Computed values

formula & space group & functional & remark & result \\
\hline
SrCa2MgO4 & Cmmm & hybrid DFT (HSE06) & doubtful: it includes the strain energy of another functional's geometry & enthalpy of mixing ΔH_mix from the Cmmm end members Ca3MgO4 and Sr3MgO4 -4.562 meV atom⁻¹ \\
HfZr2Ti6CN2 & Cm & hybrid DFT (HSE06) & - & formation enthalpy -0.9 eV/atom \\